First-principles data

Task: estimate the r2SCAN meta-GGA result for interstitial H in amorphous In-Ga-Sn-Zn oxide (In:Ga:Sn:Zn = 2:1:1:2) (EF = E_CBM, μ = ½E(H2)) (remark: a learned potential made the glass; not checked against measurements).
Answer: standard deviation over samples of the formation energy at the most stable site (charge +1) 0.19 eV and standard deviation over samples of the formation energy at the most stable site (charge -1, counting only the hydride at -1) 0.30 eV